Simulation summary

Nb$_5$W$_3$ in R3m, (11$\bar{2}$0) facet by the study of adsorption in HSE06+D4 (starting from r2SCAN's structures) → adsorption energy of N by HSE06+D4 -2.95 eV, adsorption energy of O by HSE06+D4 -2.51 eV, adsorption energy of N less that of O by HSE06+D4 -0.447 eV
1T-ZrS2 in P-3m1, (0001) surface, slab: large by the study of adsorption in HSE06+D4 (starting from r2SCAN's structures) → adsorption energy of N by HSE06+D4 1.71 eV
Nb5W4 in P-3m1, (01-13) surface by the study of adsorption in HSE06+D4 (starting from r2SCAN's structures) → adsorption energy of N by HSE06+D4 -3.24 eV, adsorption energy of O by HSE06+D4 -2.53 eV, adsorption energy of N less that of O by HSE06+D4 -0.709 eV
Y$_4$CN in R$\bar{3}$m, (0001) facet by the study of adsorption in HSE06+D4 (starting from r2SCAN's structures) → adsorption energy of N by HSE06+D4 -2.67 eV